crystal, space group, system, functional, remark, electron affinity (EA) [eV], observed
NdN, Fm-3m, "(210) surface, ending in half a plane of NdN over NdN, from the bulk band edges", DFT-r2SCAN, 4f levels left out, 2.89, -
wolframite-type ScNbO4(011) slab, -, "outermost layer O, subsurface Sc, from the bulk band edges", DFT-r2SCAN, -, 2.34, -
Ba2GeO4, P21/c, "(010) surface, ending in half a plane of Ba2O2 over Ba, 2 O, GeO, GeO, 2 O, Ba and Ba2O2, from the bulk band edges", DFT-HSE06, -, -0.52, -
triclinic ZnMoO4(01-1) slab, -, "outermost layer O, subsurface 2 O, from the bulk band edges", DFT-HSE06, -, 3.31, -
BaSr2GaO4F(100) slab, I4/mcm, "outermost layer Sr, subsurface 2 O, from the bulk band edges", DFT-HSE06, -, -0.54, -
SnGe4O9(100) slab, C2, "outermost layer O, subsurface Ge (out of GeO), O (out of GeO) and O, from the bulk band edges", DFT-r2SCAN, -, 3.81, -
KTi2H2F11, P-1, "(001) surface, ending in F over K, from the bulk band edges", DFT-r2SCAN, -, 4.73, -
YOF(111) slab, P2_1/c, "outermost layer F, subsurface O, from the bulk band edges", DFT-HSE06, -, 0.68, -
Mg2NiTa2O8, C2/c, "(110) surface, ending in O over O, from the bulk band edges", DFT-HSE06, -, 2.88, -
4H-SiC(11-20) slab, P6_3mc, "outermost layer SiC, subsurface SiC, from the bulk band edges", DFT-r2SCAN, -, 3.48, "SiC (4H, P63mc): electron affinity 3.7 eV (approximate)"
K3La(AsO4)2(10-1) slab, P2_1, "outermost layer O, subsurface KO2, from the bulk band edges", DFT-r2SCAN, -, 1.22, -
Y2(CN2)3(01-12) slab, R-3c, "outermost layer N, subsurface C, from the bulk band edges", DFT-HSE06, -, 1.86, -
ZrCoBi, F-43m, "(100) surface, ending in half a plane of Co over ZrBi, from the bulk band edges", DFT-HSE06, -, 2.84, -
Ba6Mg7F26, Immm, "(011) surface, ending in Ba (out of BaF2) over 2 F, from the bulk band edges", DFT-HSE06, -, -0.39, -
ZnNiP4O12, C2/c, "(11-1) surface, ending in half a plane of O over Zn (out of ZnO), O, PO, O, O, O, PO, P (out of PO) and O, from the bulk band edges", DFT-HSE06, -, 4.01, -
ordered CdSe0.5S0.5(102) slab, I-42d, "outermost layer Cd2SeS, subsurface Cd2SeS, from the bulk band edges", DFT-HSE06, -, 4.66, -
La5Gd3O12(01-1) slab, P1, "outermost layer O, subsurface La2GdO3, from the bulk band edges", DFT-HSE06, -, 0.28, -
Ca2Ga2O5(010) slab, Ima2, "outermost layer a half layer of O, subsurface O, from the bulk band edges", DFT-r2SCAN, -, 3.52, -
SrMgCoF6, P-31c, "(10-10) surface, ending in Co (out of MgCo) over half a plane of F, half a plane of F, Mg (out of MgCo) and Sr2F4, from the bulk band edges", DFT-HSE06, -, 1.38, -
natrochalcite-type NaCo2Mo2O10H3(110) slab, -, "outermost layer Na (out of NaCoH), subsurface O, from the bulk band edges", r2SCAN+U, -, 2.39, -
AgBiW2O8, I-4, "(112) surface, ending in O over O, from the bulk band edges", DFT-HSE06, -, 4.01, -
gamma-Ba4Ta2O9(0001) slab, P6_3/m, "outermost layer a half layer of Ba, subsurface 3 O, from the bulk band edges", DFT-HSE06, -, -1.34, -
Sr5Cu2O8(100) slab, I4/mmm, "outermost layer SrCu2O4, subsurface Sr2O2, from the bulk band edges", DFT-r2SCAN, -, 4.39, -
tetragonal AgTaO3(101) slab, -, "outermost layer O, subsurface AgTaO, from the bulk band edges", DFT-HSE06, -, 4.06, -